First-principles data

An O antisite on the F site in FLa3Mo4O16 (P-1) was studied in r²SCAN with HSE06 band edges, where its (+/0) level relative to the valence band maximum equals 1.76 eV, its (+/0) level's depth below the conduction band minimum equals 3.33 eV, its (0/-) level relative to the valence band maximum equals 1.91 eV and its (0/-) level's depth below the conduction band minimum equals 3.18 eV.

Within r²SCAN+rVV10 with HSE06 band edges, a K antisite on the Au site in AuK5P2 (P63/mmc) (in the growth that favours it most) (remark: further charges may be stable) is found to have a defect formation enthalpy with the Fermi energy at midgap of 0.93 eV.